DFT results

According to RPBE, P substituting for Al at the Σ5 (210)[001] symmetric tilt grain boundary in CsCl-type RuAl (one solute atom per 1.19 nm²) (remark: not checked against measurements) has a segregation energy at the most stable site, relative to a substitutional site in bulk RuAl (negative = favorable segregation) of -0.80 eV.